Computed values

- hexagonal ScPdAl (P-62m, #189): DFT (r2SCAN) average QTAIM atomic volume of Sc 11.1 Å³, average QTAIM atomic volume of Pd 28.2 Å³, average QTAIM atomic volume of Al 13.1 Å³
- tetragonal HfPd9Bi2 (P4/mmm, #123): DFT (r2SCAN) average QTAIM atomic volume of Hf 12.4 Å³, average QTAIM atomic volume of Pd 16.8 Å³, average QTAIM atomic volume of Bi 19.1 Å³
- tetragonal LaMnGe3 (I4mm, #107): DFT (r2SCAN) average QTAIM atomic volume of La 22.3 Å³, average QTAIM atomic volume of Mn 14.1 Å³, average QTAIM atomic volume of Ge 21.5 Å³
- orthorhombic ScMgNi10 (Pmmm, #47): DFT (r2SCAN) average QTAIM atomic volume of Sc 10.7 Å³, average QTAIM atomic volume of Mg 5.9 Å³, average QTAIM atomic volume of Ni 13.3 Å³
- orthorhombic NdCuGe2 (Cmcm, #63): DFT (r2SCAN) average QTAIM atomic volume of Nd 20.4 Å³, average QTAIM atomic volume of Cu 14.5 Å³, average QTAIM atomic volume of Ge 21.1 Å³
- orthorhombic K4SnSe4 (Pnma, #62): r2SCAN+rVV10 average QTAIM atomic volume of K 23.3 Å³, average QTAIM atomic volume of Sn 20.3 Å³, average QTAIM atomic volume of Se 45.9 Å³
- monoclinic BaGaAl (Cm, #8): DFT (r2SCAN) average QTAIM atomic volume of Ba 30.1 Å³, average QTAIM atomic volume of Ga 31.0 Å³, average QTAIM atomic volume of Al 23.1 Å³
- monoclinic SbF5 (C2/c, #15): r2SCAN+rVV10 average QTAIM atomic volume of Sb 8.4 Å³, average QTAIM atomic volume of F 14.4 Å³